interstitial Si near the interface of SiO2 on Si(001) (model 3) (2.3 Å into the amorphous SiO2 from interface 1, bonded to 2 O + 2 Si at charge +2, bonded to 3 Si at charge -2) was studied in HSE06 (remark: one site in one model; one charge is only metastable; includes a wider rearrangement of the stack; the defect moves or rebonds away from this site; not converged with the cell's size; its depth differs with its charge; this method missed its lab check; includes rebonding), where its ε_vert(+1→0) − E_V(Si) equals 0.80 eV, its relaxation energy after the vertical transition from charge +1 to 0 equals 2.41 eV and its mass-weighted structural difference between the equilibrium geometries in charge states +1 and 0 equals 13.2 amu^½ Å.
Within HSE06, a near-interfacial V_Si center in a Si2N2O-on-Si(001) stack (0.9 Å into the Si from interface 1, at a site bonded to 2 N + 2 Si) (remark: one site in one model; one charge is only metastable; a nearby site is lower; a lower state of another sort isn't counted; includes a wider rearrangement of the stack; the carrier is trapped on other atoms nearby; its rebonding leaves an atom further out short of a bond; this method missed its lab check; includes rebonding) is found to have an ε_vert(-2→-1) − E_V(Si) of 0.93 eV, a relaxation energy after the vertical transition from charge -2 to -1 of 0.29 eV and a mass-weighted structural difference between the equilibrium geometries in charge states -1 and -2 of 10.4 amu^½ Å.
Within HSE06, a Si vacancy near the interface of HfSiO4 on Si(001) (8.6 Å into the Si from interface 1, the upper (001) face of Si against HfSiO4, at a site bonded to 4 Si) (remark: one site in one model; the defect moves or rebonds away from this site; not converged with the cell's size; this method missed its lab check; includes rebonding) is found to have an ε_vert(0→-1) − E_V(Si) of 1.04 eV, a relaxation energy after the vertical transition from charge 0 to -1 of 0.39 eV, an ε_vert(-1→0) − E_V(Si) of 0.30 eV, a relaxation energy after the vertical transition from charge -1 to 0 of 0.34 eV and a mass-weighted structural difference between the equilibrium geometries in charge states 0 and -1 of 9.5 amu^½ Å.